alpha-Ga2O3 in R-3c
functional: PBE
remark: doubtful: it includes the strain energy of another functional's geometry
E_form: -1.78 eV atom⁻¹
measured: Ga2O3 (C2/m): formation enthalpy = -1083.5 kJ/mol (298 K)

tetragonal Mn₆AuGaC₂ in P4/mmm, +0.5% biaxial strain in the (100) plane
functional: r2SCAN
DOS at EF: 0.448 states/eV per atom
spin polarization near the Fermi level: -13.42 %
largest single-site spin moment (m_max): 3.042 μ_B

KCrO2 in R-3m
functional: r2SCAN
remark: not the ground state
largest single-site spin moment (m_max): 2.910 μ_B

orthorhombic BaPbSn₂O₆ in Amm2
functional: MACE-MPA-0 (machine-learned potential)
remark: without LO-TO splitting
maximum zone-center phonon frequency (no LO-TO splitting): 631 cm^-1

CuNbO3 in R-3c, -1.2% uniaxial strain along [1-100]
functional: LDA
hole conductivity effective mass (directional harmonic mean): 2.384 m₀
strain energy: 0.334 meV per atom
σ_uniaxial (tensile > 0): -0.826 GPa

tetragonal BaSe₂ in I4/mmm
functional: PBE0@PBE
computed band gap: 2.60 eV

tetragonal ZrNb₂Co₉ in I4/mmm
functional: PBE
net magnetization: 0.65 μB per atom

monoclinic Cd₄ZnHgTe₆ in Pm
functional: r2SCAN
unit cell dimension a: 7.947 angstrom
b-axis lattice constant: 4.581 angstrom
unit cell dimension c: 11.24 angstrom
crystallographic density Dx: 6.009 g/cm3
mean nearest-neighbour distance: 2.776 angstrom
β angle of the conventional unit cell: 90.07 °